Simulation summary

- Ag2PbSe2 [I4/mmm]: HSE06 mean atomic volume 23.3 Å³ per atom
- Ti2PtNiGe2 [R3m], -2% uniaxial strain along [0001]: r2SCAN mean atomic volume 16.1 Å³ per atom
- V2WIn [P4/mmm]: PET-OMat-S (machine-learned potential) (remark: without LO-TO splitting) highest phonon wavenumber at q = 0 (without LO–TO splitting) 267 cm^-1
- AlGaCu2O4 [Pnnm]: PBEsol formation energy per atom -1.74 eV atom⁻¹
- Pt2IBr3 [P1]: HSE06 (remark: doubtful: it includes the strain energy of another functional's geometry) ΔH_mix relative to PtI2 (P21/c) and PtBr2 (P21/c) 4.583 meV atom⁻¹
- AlAg4 [Immm]: HSE06 density of electronic states g(E) within roughly 0.2 eV on either side of the Fermi level 0.216 states/eV per atom
- L12 AgPd3, -2.25% (001) biaxial strain: r2SCAN mean atomic volume 15.2 Å³ per atom
- CoTiSi [P63mc]: PBEsol elastic stiffness c33 222.0 GPa, elastic stiffness c44 83.47 GPa, isotropically averaged Drude plasma energy 3.231 eV, ħω_p,ab 3.100 eV, Drude plasma energy ħω_p along the c axis 3.477 eV, ρ_0λ averaged over transport directions 11.86 10⁻¹⁶ Ω m²
- In2Sn2STe4 [P-3m1]: LDA lowest ω_opt(Γ) (< 0 if imaginary) -39.03 cm^-1
- NaSrBa2 [F-43m]: HSE06 lowest ω_opt(Γ) (< 0 if imaginary) 58.77 cm^-1
- CdRh2Pt [Cmmm], at the lattice parameters of PtRh2Zn: PBEsol (remark: without LO-TO splitting) highest phonon wavenumber at q = 0 (without LO–TO splitting) 287 cm^-1
- Mg2STe [P3m1], +2.25% biaxial strain in the (0001) plane, other dimensions held: rSCAN strain energy E_s 8.121 meV atom⁻¹, average in-plane normal stress (+ tensile, − compressive) 2.130 GPa
- Pt2CdZn [Pmmm]: r2SCAN dimensionless electron–phonon coupling λ_el-ph 0.154, electron mean free path (EMFP) at 300 K 35.10 nm
- Mn6Bi3Se2S [C2/m]: r2SCAN (remark: not the ground state) magnetic moment 2.24 μ_B/atom
- ilmenite-type TiZnO3, +1.2% (0001) biaxial strain: SG4 lowest ω_opt(Γ) (< 0 if imaginary) 132.1 cm^-1, mean high-frequency relative permittivity 5.916, static refractive index n(0) averaged over directions 2.432, birefringence n_∥ − n_⊥ relative to the optic axis -0.265
- AlBN2 [Pm]: PBEsol on HSE06 bands with spin–orbit coupling isotropic average of the electron mobility at T = 300 K 145.8 cm2/V·s, directionally averaged electron mobility in the plane of the applied strain at T = 300 K 172.7 cm2/V·s
- Sr4SbPBr2 [I-4m2]: optB88-vdW longitudinal sound velocity v_l (polycrystalline) 3.765 km/s, transverse wave speed c_T in a polycrystalline solid 2.215 km/s, θ_D from elastic constants 225.1 K
- ZrZnK2S4 [P2/m]: GW (G₀W₀@HSE06) calculated band gap E_g 2.26 eV
- CuRhAs [F-43m]: HSE06 density of electronic states g(E) within roughly 0.2 eV on either side of the Fermi level 0.504 states/eV per atom, mean Fermi speed 7.839 10⁵ m/s
- AsGaO2S [P4mm]: DD-PBE0 calculated direct gap E_g,dir 2.656 eV
- TiCs2F4Cl2 [C2/m], under 1 GPa pressure: PBEsol lowest ω_opt(Γ) (< 0 if imaginary) 22.18 cm^-1
- FeYB2O6 [R-3]: HISS (remark: not the ground state) lowest ω_opt(Γ) (< 0 if imaginary) 153.9 cm^-1
- ZnCd3S3Se [R3m]: Stillinger-Weber (force field) elastic stiffness c44 36.62 GPa, Poisson's ratio ν_H in the Hill approximation 0.253, longitudinal sound velocity v_l (polycrystalline) 4.845 km/s, transverse wave speed c_T in a polycrystalline solid 2.787 km/s, θ_D from elastic constants 318.4 K
- AlSc2F9 [P-3m1]: r2SCAN static k value 6.4
- Mg2AgZn2Hg [C2/m], +2.25% biaxial strain in the (001) plane, other dimensions held: WC density of electronic states g(E) within roughly 0.2 eV on either side of the Fermi level 0.282 states/eV per atom
- AgLaBaS3 [Cmcm], under uniaxial strain of +3% in the [001] direction, other dimensions fixed: HSE06 mean nearest-neighbour (NN) spacing 2.710 Å, minimum first-shell coordination distance d_min of S 2.537 Å, longest S bond length in the first coordination shell 3.155 Å
- CuGeSiP3 [Cm]: PET-OMAD-S (machine-learned potential) formation energy per atom -0.17 eV atom⁻¹
- Au2AsPO8 [C2], under uniaxial strain of +3.6% in the [010] direction, other dimensions fixed: HSE06 calculated band gap E_g 3.52 eV
- Hf2NbTe6 [P-31m]: HSE06+D3(BJ) B_0 43 GPa
- Nb4C2SeSTe2 [Cm]: HSE06+D3(BJ) formation energy per atom -0.86 eV atom⁻¹
- BaS2 [I4/mcm], +0.5% (001) biaxial strain: PBEsol calculated direct gap E_g,dir 1.634 eV
- Mg3Te2S [Cc], +0.75% biaxial strain in the (001) plane: r2SCAN (remark: without LO-TO splitting) highest phonon wavenumber at q = 0 (without LO–TO splitting) 312 cm^-1